Crystal	Case	Method	Remark	Result
splitting of chemisorbed SiHI into adsorbed SiI and a hydrogen adatom on Si-terminated CoSi2(111)	-	harmonic transition-state theory on RPBE//rev-vdW-DF2	-	log10 of the forward rate coefficient in s⁻¹ at 200 °C 4.7; log10 of the forward rate coefficient in s⁻¹ at 300 °C 6.2; log10 of the forward rate coefficient in s⁻¹ at 400 °C 7.3; log10 kb (s⁻¹ per site, unit coverages) at 300 °C 3.4
gaseous AlMe2(NiPr2)	name: (diisopropylamido)dimethylaluminium	ωB97M-V//ωB97X-D3(BJ)	not checked against measurements	adiabatic ionisation potential (AIP) 7.23 eV